Computed values

We ran HSE06 ΔSCF on r²SCAN+rVV10 geometries on a C atom (in a molecule with no bond to the surface; bonded to 2 C; one of 2 alike) of intact adsorbed 3-hexyne on α-cristobalite SiO2(101) with 2.4 OSiMe3 and 2.4 OH per nm² (coverage 0.61 per nm²) (remark: its lab check passed, but had no case like this; one of several forms of this termination; at best metastable, as a reacted form is lower) and found that its C 1s binding energy (referenced to the vacuum level of the adsorbate-free surface, calibrated to one measured line) is 289.53 eV.